First-principles data

r2SCAN ΔSCF on r2SCAN+rVV10 geometries gives a surface C atom (bonded to 3 H, and to C of the adsorbate; 1.1 Å below the adsorbate-free surface's top heavy atom) beside reacted EtCOOH (turned into C4H9O2 (with CH3 from the slab, on Si)) on TMS-functionalized α-cristobalite SiO2(101) with 2.4 O-TMS and 2.4 OH per nm² (adsorption density 0.61 nm⁻²) (remark: its lab check passed, but had no case like this; one of several forms of this termination; other products may be lower) a C 1s core ionization energy (relative to the vacuum level of the surface with no adsorbate, calibrated using one experimental peak) of 289.34 eV. ωB97M-V//ωB97X-D3(BJ) predicts that the gas-phase dissociation Al(SiMe3)Cl⁻ → AlCl⁻ + SiMe3 (remark: not checked against measurements) has a dissociation energy at 0 K of 2.54 eV. scalar-relativistic r2SCAN gives a pair of neutral Na and Rb atoms in vacuum (lowest-energy electronic state found) a HOMO level at 1.1 Å separation of -3.37 eV, a HOMO level at 1.2 Å separation of -3.37 eV, a HOMO level at 1.3 Å separation of -3.34 eV, a HOMO level at 1.4 Å separation of -3.29 eV, a HOMO level at 1.5 Å separation of -3.24 eV and a HOMO level at 1.6 Å separation of -3.20 eV. rev-vdW-DF2 predicts that the Al(CH3) adsorbate on Ru(10-15) has a Bader net charge Q_ads of 1.04 e, an adsorption-induced work function change at a coverage of one adsorbate per 1.35 nm² of 0.01 eV and a highest harmonic vibrational frequency of the adsorbate of 3017 cm⁻¹. ωB97M-V//ωB97X-D3(BJ) gives the gas-phase dissociative ionization e⁻ + RuMeF2 → RuF2⁺ + CH3 + 2 e⁻ (remark: not checked against measurements) a thermodynamic threshold energy at 0 K of 12.27 eV. r2SCAN+rVV10//rev-vdW-DF2 predicts that the reaction IrCp(CO)2* + O* → Ir(CO)2* + cyclo[CH(O)CHCHCHCH]* on Ir(211) (remark: this method puts whole depositions too far uphill; a pose with a barely broken bond is lower) has a ΔE of reaction with adsorbates at infinite separation of 0.07 eV. r2SCAN-D4//ωB97X-D3(BJ) predicts that the gas-phase dissociative electron attachment e⁻ + MgCl(NMe2) → Mg(NMe2) + Cl⁻ (remark: not checked against measurements) has a thermodynamic threshold energy at 0 K of 1.17 eV. r2SCAN+rVV10 gives an isolated Cu atom on suspended defect-free single-layer 2H-MoS2, strained 4% biaxially in tension (at the saddle point for penetration through the sheet) a structural deformation energy of the sheet of 2.98 eV. RPBE predicts that CoSi2 in Fm-3m (fluorite structure, uniaxial compression along [100], other stress components relaxed) (remark: past the first instability in r2SCAN) has a true stress in compression at 14% strain of 37.2 GPa, a true stress in compression at 16% strain of 48.0 GPa, a true stress in compression at 18% strain of 60.7 GPa, a true stress in compression at 20% strain of 75.8 GPa, a true stress in compression at 22% strain of 93.1 GPa and a true stress in compression at 24% strain of 112.5 GPa. LAK gives YPd2Si2 in I4/mmm (remark: not checked against measurements) a product of bulk resistivity and electron mean free path for current along a, with constant mean free path of 14.9 ×10⁻¹⁶ Ω m², a c-axis ρ₀λ figure of merit in the constant-mean-free-path approximation of 7.58 ×10⁻¹⁶ Ω m² and a directionally averaged resistivity–mean free path product, constant-λ approximation of 11.3 ×10⁻¹⁶ Ω m². PBE0-D3(BJ) on r2SCAN+rVV10 geometries gives one Ar atom in vitreous Al2SiO5 (remark: not checked against measurements; a learned potential made the glass; in some cells counted from a lower form of the glass) an E_sol (most stable site, vs. free gas, < 0 if bound, median of 5 cells) of 0.34 eV. rev-vdW-DF2 gives the decomposition of surface-bound CH3CH2OH to surface-bound CH3CH2O and hydrogen adatom on Ni(111) (remark: this method missed its lab check) an activation energy (E_a) relative to the adsorbed reactant state of 0.85 eV and a transition-state level on the energy profile, with the gas-phase reactant as zero of 0.20 eV. CCSD(T)//ωB97X-D3(BJ) predicts that the reaction BCl2(OH)(g) → BCl2(g) + OH(g) (remark: not checked against measurements) has a bond dissociation energy D_0 of 6.29 eV. HSE06 ΔSCF gives an N atom (bonded to 1 N at 1.61 Å and 2 Si at 1.69 to 1.78 Å; 0.0 Å from the defect's centre; 3.5 Å into the amorphous Si3N4 from the interface at the metal face (0001) of Al0.25Ga0.75N) at an N dangling bond (backed by two Si) (charge +1; 3.5 Å into the amorphous Si3N4 from the interface at the metal face (0001) of Al0.25Ga0.75N) in a stack of slab of Al0.25Ga0.75N with Si3N4-covered polar faces (remark: atoms' shifts narrowly missed their lab check; one small model of the interface) a N 1s binding energy shift with respect to the same atom without the defect of 1.33 eV. r2SCAN on HSE06 geometries predicts that interstitial Co in wurtzite GaN in P63mc (charge +2, spin 3/2, about C3v symmetry, nucleus: Co with 3 N at 2.04 Å and 6 Ga at 2.32 to 2.58 Å, part of the defect and with the most spin) has an integrated spin magnetization in the atom's Voronoi volume of 2.392 electrons. optB88-vdW//r2SCAN+rVV10 gives bis(cyclopentadienyl)dimethylhafnium adsorbed on a full inhibitor layer of acetylacetone (enol) (bound by Hacac + NH2* → C5H7O2* + NH3; 3.4 per nm²), less one molecule per cell, on a-Si3N4 with 4.3 NH2/nm² and 4.3 NH/nm² (supercell area of 1.16 nm²) (remark: not checked against measurements; one patch of a glass that a learned potential made; the slab has a lower form) a ΔE_ads for the molecularly adsorbed state (negative = stable) of -1.03 eV. RPBE//rev-vdW-DF2 predicts that the reaction Ti(CH3CH(CH3)O)4(g) + 6 Al(CH3)2Cl(g) → Al3Ti(s) + 3 Al(CH3)Cl2(g) + 4 CH3CHCH2(g) + 4 CO(g) + 8 H2(g) + 5 CH3(g) (remark: this method missed its lab check, putting depositions too far uphill) has a reaction energy (electronic) of 20.79 eV, a Gibbs free energy of reaction at 200 °C and 1 bar partial pressure of each gas of 7.72 eV, a Gibbs free energy of reaction at 300 °C and 1 bar partial pressure of each gas of 5.50 eV and a Gibbs free energy of reaction at 400 °C and 1 bar partial pressure of each gas of 3.28 eV. PBE0-D3(BJ)//ωB97X-D3(BJ) predicts that the ZrHCl2⁻ + Cl dissociation channel of electron attachment to an isolated ZrHCl3 molecule (remark: not checked against measurements; a ground state's spin is unsure) has a thermodynamic threshold energy at 0 K of 3.73 eV. optB88-vdW//r2SCAN+rVV10 predicts that tetrakis(dimethylamido)zirconium adsorbed on a full inhibitor layer of (dimethylamino)trimethylsilane (bound by SiMe3(NMe2) → SiC5H14N* + ½ H2; 2.0 per nm²) on W (110), bare (supercell area of 1.48 nm²) (remark: not checked against measurements) has a ΔE_ads for the molecularly adsorbed state (negative = stable) of -0.90 eV. HSE06 gives a Pb substitutional on Hf in monoclinic HfO2 in P2_1/c (total magnetization (μB): 1 for q = -1, 0 for q = -2) (remark: one charge is never the lowest (negative U); such barriers missed their lab check, and real ones can be far lower) an electron capture barrier E_b (classical, CCD, initial charge state q = -1) of 0.61 eV and a Marcus-theory energy barrier to electron capture, initial charge -1 of 0.62 eV. r2SCAN-D4//ωB97X-D3(BJ) gives the gas-phase dissociative electron attachment e⁻ + TeHMe → TeMe + H⁻ (remark: not checked against measurements) a thermodynamic threshold energy at 0 K of 1.96 eV. RPBE//rev-vdW-DF2 gives SiClN(CH3)2 adsorbed on Si-terminated ZrSi2(021) (axes c < a < b) (remark: the same calculation in rev-vdW-DF2 missed its lab check) a ΔE_form against gas-phase CH4, NH3, SiH4, HCl and H2 of 1.21 eV. r2SCAN predicts that the 3C polytype of SiC (F-43m) in which phosphorus substitutes for 0.926% of the silicon atoms (4.5×10²⁰ dopants per cm³) (host at its undoped r2SCAN lattice constants, with an ordered array of neutral impurities) (remark: not checked against measurements) has a ⟨Δa/a⟩ expected on full cell relaxation of -0.043 %, a (Δa/a)/N_dopant of -0.95 Å3 and a calculated lattice-strain contribution to the doping-induced band gap change of -0.001 eV. r2SCAN+rVV10 gives perovskite-type SrTiO3 in which tin replaces 7 of the titanium atoms in 8 formula units (unstressed P-1 structure, one quasi-random configuration, a ≤ b ≤ c in pseudocubic notation) (remark: this method missed its lab check; omits the quantum motion that keeps real SrTiO3 non-polar) an ω_soft (E ∥ a) of 113 cm⁻¹, a frequency of the soft mode polarized along b of 244 cm⁻¹, a soft-mode frequency ω_s in the c direction of 239 cm⁻¹, a soft-mode fraction of the ionic dielectric constant along a of 0.09, a b-axis soft-mode contribution normalized to the b-axis ionic dielectric constant of 0.09 and a ratio of the soft-mode dielectric strength to the ionic permittivity along c of 0.10.